AlMe3 adsorbed on hydroxylated bixbyite In2O3(111), with 3.4 bridging OH per nm² (coverage 0.56 per nm², reacted: split into AlC2H6 (on O) and CH3 (on O), 1 Al-C bond opened) was studied in RPBE-D3//r2SCAN+rVV10 (remark: not checked against measurements; electrons probably enter the slab's conduction band, so it's sensitive to the cell and method; counts from the monomer, though the vapour can be largely dimers; other products may be lower), where its reactive adsorption energy from the gas (negative if exothermic) equals -2.46 eV.
Within PBEsol on r2SCAN+rVV10 geometries, a shorted capacitor of tetragonal (P4mm) KNbO3 (001) between Rh-ended RhAl(001) electrodes (17 cation planes thick, ending in NbO2, CsCl-type RhAl strained to fit the film, abrupt single-domain model) (remark: the same calculation in HSE06 missed its lab check; the electrode is strained by up to 5.6%; sensitive to the k-mesh; carriers spilled into the film in r2SCAN+rVV10, so barriers and fields reflect a pinned band edge, not the interface) is found to have an electron barrier (interface that the polarization points away from) of -0.13 eV, an electron barrier (interface that the polarization points toward) of -0.47 eV, a hole barrier (interface that the polarization points away from) of 1.68 eV and a hole barrier (interface that the polarization points toward) of 2.02 eV.
Within ωB97M-V//ωB97X-D3(BJ), the gas-phase dissociative electron attachment e⁻ + GeMe3Et → GeMe2Et + CH3⁻ (remark: not checked against measurements) is found to have a thermochemical threshold energy at 0 K of 3.39 eV.
Oxygen-site carbon neighboring oxygen-site chlorine in monoclinic Ga2O3 (most favourable atomic arrangement for each defect charge) was studied in HSE06 hybrid DFT (remark: not checked against measurements), where its change in formation energy at a hydrostatic volume change of -1.5% (charge +1, Fermi level at the valence band top) equals 268 meV, its change in formation energy at a hydrostatic volume change of +1.5% (charge +1, Fermi level at the valence band top) equals -263 meV, its change in formation energy at -2% biaxial strain in the (001) plane (charge +1, Fermi level at the valence band top) equals 776 meV, its change in formation energy at +2% biaxial strain in the (001) plane (charge +1, Fermi level at the valence band top) equals -621 meV, its change in formation energy at -1% strain under uniaxial stress along [100] (charge +1, Fermi level at the valence band top) equals 112 meV and its change in formation energy at +1% strain under uniaxial stress along [100] (charge +1, Fermi level at the valence band top) equals -104 meV.
the aqueous-phase reaction of H3PO4 with the cyclic silicon nitride cluster Si(NH2)2NH(SiH2NH)2 that breaks the Si–N bond of Si(NH2)2-NH (associative attack at 1 molar etchant, with 3 more water molecules included explicitly) was studied in PBE0-D3(BJ)/SMD//B3LYP-D4 (remark: this method missed its lab check; ωB97M-V's Si-N barriers are far below those from measured etch rates), where its Gibbs energy barrier at 25 °C (largest rise from the reactants or any minimum reached first) equals 23.2 kJ/mol and its log10 of the Eyring rate per bond in s⁻¹ (25 °C, 1 mol/L of etchant) equals 8.7.
W in solid solution in TiSi2 (titanium silicide) in #70 (chemical-potential range limited by precipitation of the pure elements or by vacancies forming spontaneously, without other compounds as competing phases) was studied in r2SCAN meta-GGA (remark: not checked against measurements), where its equilibrium activation energy of diffusion as an interstitial, from its most stable site (Ti-rich) equals 3.92 eV and its equilibrium activation energy of diffusion as an interstitial, from its most stable site (Si-rich) equals 5.51 eV.
Within r2SCAN+rVV10, H2O adsorbed on a full inhibitor layer of hexafluoroacetylacetone (enol) (bound by Hhfac + OH* → C5HO2F6* + H2O; 2.5 per nm²) on amorphous HfO2 with 6.7 OH per nm² (1.19 nm² cell) (remark: one patch of a glass that a learned potential made) is found to have a change in the cell's dipole moment on adsorption (positive if its positive end points outward) of 0.14 e Å and a zero-point correction to the adsorption energy of 0.12 eV.
Within r2SCAN-D4//PBE0-D3(BJ), the gas-phase reaction MoO2(NMe2)2 → MoO2H(NMe2) + MeN=CH2 (remark: not checked against measurements) is found to have a reaction enthalpy at 298 K of 179.7 kJ/mol.
The reaction Si-O + HF → Si-F + H-O of one molecule with one Si-O bond in Si30C10O55H30 model of organosilicate glass (SiCOH) with a methyl-to-silicon ratio of 1:3 (attack at Si bearing 3 O and 1 C, leaving O attached to 2 Si with a bond angle of 151°, at one 1.63 Å bond selected for a low-energy product) was studied in PBE0-D3(BJ) on r2SCAN+rVV10 geometries (remark: not checked against measurements; the glass is a bond-switching model), where its energy of the molecule beside the bond before it reacts (relative to the free gas and the empty glass) equals 0.01 eV.
Within HSE06 on r2SCAN geometries, an O atom (bonded to 3 Ga at 1.85 to 1.92 Å) in amorphous gallium-zinc oxide (5:1 Ga:Zn) (melt-quench model no. 1, without defects) (remark: such values missed their lab check; a learned potential made the glass) is found to have a quadrupole coupling C_Q of ¹⁷O of 6.28 MHz.
A Se atom (bonded to 2 H, and to Ru of the surface) of intact adsorbed H2Se on Ru(0001), with a quarter layer of O in hcp hollows (2×2) (coverage 0.99 per nm²) was studied in PBEsol ΔSCF on r2SCAN+rVV10 geometries (remark: its lab check passed, but had no case like this; its calibration, in a metal, may not carry over; at best metastable, as a reacted form is lower), where its core-level Se 3d5/2 binding energy (from the Fermi level, calibrated to one measured line) equals 55.70 eV.
Mo on W's site beside a vacancy of Se in free-standing monolayer 2H-WSe2 was studied in r2SCAN+rVV10 (remark: a lower bound, as the guest's own compounds aren't counted; not checked against measurements), where its formation energy when neutral (W-rich, with Mo from bcc Mo) equals 1.68 eV and its formation energy when neutral (Se-rich, with Mo from bcc Mo) equals 0.87 eV.
Within ωB97X-D3(BJ), gaseous AsH2(SMe) (name: (methanethiolato)arsine) is found to have a As-H distance (center to ligand) of 1.521 Å, a As-S distance of 2.212 Å, a H-As-H angle of 92 degrees and a H-As-S angle of 97 degrees.
Within PBE0-D3(BJ)/SMD//B3LYP-D4 with no outer waters, the aqueous equilibrium [Hf(OH)2(H2O)6]²⁺ + C3H4O4 ⇌ [Hf(C3H2O4)(H2O)6]²⁺ + 2 H2O (ligand, in any protonation state: malonate) (remark: not checked against measurements, and ωB97M-V/SMD's mean absolute error on binding constants is 8.1 log units) is found to have a log10 of the equilibrium constant at 25 °C of 7.2.
the gas-phase reaction P(OMe)3 + H2O → P(OH)(OMe)2 + MeOH was studied in transition-state theory on CCSD(T)//PBE0-D3(BJ) (remark: not checked against measurements; the barrier from the reactants' complex may be much higher), where its log10 of the rate per molecule in s⁻¹ under 100 Pa of the co-reactant (200 °C) equals -16.4, its log10 of the rate per molecule in s⁻¹ under 100 Pa of the co-reactant (300 °C) equals -13.2 and its log10 of the rate per molecule in s⁻¹ under 100 Pa of the co-reactant (400 °C) equals -10.9.
Within harmonic transition-state theory on r2SCAN+rVV10//rev-vdW-DF2, the loss of one I atom from adsorbed CoI2 to the Al/Co-terminated CoAl(110) surface, leaving CoI* and I* (remark: the same calculation in rev-vdW-DF2 missed its lab check on barriers; the energy of spin polarization is rev-vdW-DF2's; the program warned about an electronic state; may be too high, as its change with spin is borrowed; the slab's lower magnetic state isn't used) is found to have a log10 of the backward rate constant in s⁻¹ (300 °C, per site at unit coverages) of 7.0.
substitutional Pd at a top-layer Al site of the Al/Ni-terminated NiAl(110) surface was studied in rev-vdW-DF2, where its height of Pd above the clean surface's top atoms equals -0.04 Å, its displacement of Pd from the lattice site equals 0.04 Å, its distance from Pd to the nearest Ni equals 2.61 Å, its distance from Pd to the nearest Al equals 2.78 Å, its Bader charge of Pd equals -0.59 e and its largest displacement of a host atom equals 0.12 Å.
Within HSE06 + transition-state theory with a kT/h prefactor, near-interface V_O, monoclinic HfO2(001) on amorphous SiO2 (2.5 Å into the monoclinic HfO2 from interface 1, total charge +2, reaction: H in the O vacancy + H on a nearby anion → the vacancy + H2) (remark: one path at one site in one model; not checked against measurements) is found to have a log10 of the zero-point-corrected forward rate per second (at 125 °C) of -0.5, a log10 of the zero-point-corrected forward rate per second (at 400 °C) of 5.2, a log10 of the zero-point-corrected reverse rate per second (at 125 °C) of 5.2 and a log10 of the zero-point-corrected reverse rate per second (at 400 °C) of 8.6.
Within r2SCAN meta-GGA, Nb2AlC MAX phase in P63/mmc is found to have a lattice constant a of 3.105 Å and a lattice constant c of 13.949 Å. In the lab, it shows a = 3.1, c = 13.8 Å (MAX phase).
the dissociation of MoF2Cl3 into MoF2Cl2 and Cl in the gas phase was studied in CCSD(T)//ωB97X-D3(BJ) (remark: not checked against measurements; some of this molecule's thresholds have a large triples correction), where its bond dissociation energy at 0 K equals 2.28 eV.
Within HSE06 hybrid DFT, interstitial Pt in diamond cubic Si in Fd-3m (in its lowest form at each charge) is found to have a change in formation energy at a hydrostatic volume change of -1.5% (charge 0) of 129 meV, a change in formation energy at a hydrostatic volume change of +1.5% (charge 0) of -122 meV, a change in formation energy at -2% biaxial strain in the (001) plane in the most favourable orientation (charge 0) of 218 meV, a change in formation energy at +2% biaxial strain in the (001) plane in the most favourable orientation (charge 0) of -204 meV, a change in formation energy at -1% strain under uniaxial stress along [110] in the most favourable orientation (charge 0) of 44 meV and a change in formation energy at +1% strain under uniaxial stress along [110] in the most favourable orientation (charge 0) of -52 meV.
Within ωB97X-D3(BJ), gaseous SnH3I⁻ (doublet, anion of: trihydridoiodotin) is found to have a largest H-Sn-I angle of 153 degrees.
Within ωB97M-V//ωB97X-D3(BJ), gaseous PN (name: phosphorus mononitride) is found to have a vertical ionization energy of 11.86 eV.
interstitial H in amorphous In-Ga-Zn oxide (In:Ga:Zn = 2:1:2) (mean over 5 sites with 2 Zn around the site, Fermi level at the conduction band minimum, against ½H2) was studied in HSE06 hybrid DFT (remark: a learned potential made the glass; not checked against measurements), where its formation energy (charge -1, counting only the hydride at -1) equals 1.28 eV.
Within r2SCAN ΔSCF on r2SCAN+rVV10 geometries, an O atom (in C5HF6O2; bonded to C, and to Zr of the surface; one of 2 alike) of reacted hexafluoroacetylacetone (enol) (split into C5HF6O2 (on Zr) and H (on O)) on hydroxylated m-ZrO2(-111) at a bridging OH coverage of 4.5 nm⁻² (surface coverage 0.75 nm⁻²) (remark: its lab check passed, but had no case like this; other products may be lower; less sure, as electrons probably drifted into a level that the hole pulls down) is found to have a core-level O 1s binding energy (from the vacuum level of the adsorbate-free surface, calibrated to one measured line) of 536.98 eV, a core-level O 1s binding-energy shift (relative to the substrate's own line) of 2.32 eV and a final-state (screening) part of the O 1s shift (relative to the substrate's own line) of 0.76 eV.
An O atom (bonded to 2 In, 1 Ga and 1 Zn; 2.82 Å from the defect) at an O vacancy holding one H (charge -1; as H on metal; the missing O was bonded to 1 In, 1 Ga and 2 Zn; nearest metals In at 1.4 Å, In at 2.1 Å, In at 2.1 Å, Zn at 3.0 Å and Ga at 3.4 Å) in amorphous oxide with a metal composition of In:Ga:Zn = 4:2:3 was studied in r2SCAN meta-GGA (remark: such values missed their lab check; a learned potential made the glass; metals trap two of the electrons, and in HSE06 such forms are almost never as stable as charge +1), where its quadrupole coupling C_Q of ¹⁷O equals -2.27 MHz and its field-gradient asymmetry η equals 0.52.
Within ωB97M-V/SMD//B3LYP-D4, aqueous-phase Ge–F bond cleavage in [GeF4-F]⁻ by H2O with assistance from HF (associative attack at 1 molar etchant, with 3 more water molecules included explicitly) (remark: this method missed its lab check) is found to have a Gibbs energy of the reactant complex relative to the separated reactants (25 °C) of 25.3 kJ/mol, a Gibbs energy of the first transition state relative to the separated reactants (Ge-O forms, 25 °C) of 33.1 kJ/mol, a Gibbs energy of the intermediate relative to the separated reactants (adduct, 25 °C) of -19.6 kJ/mol, a Gibbs energy of the second transition state relative to the separated reactants (Ge-F breaks and 4 H transfers, 25 °C) of 44.8 kJ/mol and a Gibbs energy of the product complex relative to the separated reactants (25 °C) of 31.3 kJ/mol.
An ordered monolayer of the sulfonic acid C18H38O3S (R-SO3H → RSO3* + ½ H2, R = octadecyl) on pristine (110) facet of Mo (3.58 molecules/nm², 1 per cell) was studied in rev-vdW-DF2 (remark: this kind of calculation missed its lab check; such tilts were far too large), where its tilt of the tails from the surface normal equals 52 degrees.
Within r2SCAN meta-GGA, a vacancy on the zinc sublattice neighboring an interstitial hydrogen atom in ZnO (zinc oxide) (charge -1, Cs symmetry, local vibrational mode: the 4th highest of 5 found about its light atoms, mostly of atoms other than the defect's H, in a phonon gap) (remark: further local modes may be missing) is found to have a share of the mode's kinetic energy (on an O 0.98 Å from the defect's H) of 0.50, a share of the mode's kinetic energy (on the defect's H) of 0.03 and a share of the mode's kinetic energy (on a nearby Zn) of 0.02.
the step in which adsorbed Rh(CH3)F5 and adsorbed H react to give adsorbed RhF5 and adsorbed CH4 on Rh(111) was studied in rev-vdW-DF2 (remark: this method puts whole depositions too far uphill), where its reaction energy (each species adsorbed separately) equals -0.55 eV.
The reaction Si-C + HCl → Si-Cl + H-C of one molecule with one Si-C bond in CH2-bridged OSG (SiCOH) with CH2 at 25% of the bridging sites (modeled as Si32C16O48H32) (site selected as typical, Si–C distance 1.84 Å, first shell of 3 O and 1 C for the attacked Si, 2 H and 2 Si for the leaving C, Si–C–neighbor angles 105°, 106°, 132°) was studied in PBE0-D3(BJ) on r2SCAN+rVV10 geometries (remark: barely checked against measurements; the glass is a bond-switching model; probably about 0.2 eV too low, to judge by coupled cluster on molecules), where its transition-state energy (relative to the free gas and the empty glass) equals 1.68 eV and its activation barrier (from the molecule's lowest state beside the bond) equals 2.06 eV.
An interstitial tungsten atom in CaF2 (calcium fluoride) in #225 was studied in r2SCAN with HSE06 band edges (remark: a lower state may be missing; spin-orbit coupling matters here, and is left out; less sure for a partly filled d or f shell; an unsure finite-size correction; the host's gap may be too narrow), where its transition level above valence band (+4/+3) equals 3.28 eV, its transition level below conduction band (+4/+3) equals 6.16 eV, its transition level above valence band (+3/+2) equals 4.45 eV, its transition level below conduction band (+3/+2) equals 4.99 eV, its transition level above valence band (+2/+1) equals 7.07 eV and its transition level below conduction band (+2/+1) equals 2.37 eV.